tetragonal intermetallic Rb2Al2PbSn [P4mm], shear strain of +4.5% between the [110] and [001] directions by DFT-r2SCAN (remark: doubtful) => density of electronic states g(E) within roughly 0.2 eV on either side of the Fermi level 0.156 states/eV per atom
CoAgCuAl [Pmmm], on the lattice of PtAgCuAl by DFT (LDA) => density of electronic states g(E) within roughly 0.2 eV on either side of the Fermi level 0.585 states/eV per atom, average vF 2.845 10⁵ m/s, largest on-site spin moment 0.000 μB
tetragonal Ti2CoPt2CuAl2 [P-4m2], shear strain of +3% between the [001] and [100] directions by DFT-PBEsol (remark: not the ground state) => density of electronic states g(E) within roughly 0.2 eV on either side of the Fermi level 0.557 states/eV per atom, spin polarization around the Fermi energy -14.52 %, largest on-site spin moment 1.368 μB, strain energy 4.183 meV atom⁻¹, shear stress τ 3.183 GPa
TiTaCr2N4 [Pmm2], at 4.5 GPa by DFT-r2SCAN (remark: doubtful) => density of electronic states g(E) within roughly 0.2 eV on either side of the Fermi level 0.398 states/eV per atom, spin polarization around the Fermi energy 5.52 %, largest on-site spin moment 2.627 μB
orthorhombic CoNiInSb (cobalt nickel indium antimonide) [Pmma] by DFT-PBEsol => density of electronic states g(E) within roughly 0.2 eV on either side of the Fermi level 0.752 states/eV per atom, spin polarization around the Fermi energy -38.84 %, largest on-site spin moment 0.720 μB, Hill-averaged shear modulus GH 48.82 GPa, VRH Young's modulus 129.7 GPa, Poisson's ratio (Hill) 0.329
Al4NAs3 [Amm2] by r²SCAN+D4 => density of electronic states g(E) within roughly 0.2 eV on either side of the Fermi level 0.077 states/eV per atom
TiAl3-type Pd3In by DFT-r2SCAN => density of electronic states g(E) within roughly 0.2 eV on either side of the Fermi level 0.370 states/eV per atom, average vF 7.056 10⁵ m/s, Hill-averaged shear modulus GH 47.88 GPa, VRH Young's modulus 130.7 GPa, stiffness matrix element C11 208.1 GPa, stiffness matrix element C12 121.8 GPa
orthorhombic intermetallic Ti2Cu3Ag3 [Pmm2], (001) biaxial strain, ε = -1.2% by DFT-PBEsol => density of electronic states g(E) within roughly 0.2 eV on either side of the Fermi level 0.690 states/eV per atom, strain energy 3.694 meV atom⁻¹, mean in-plane stress σ∥ (positive = tensile) -2.946 GPa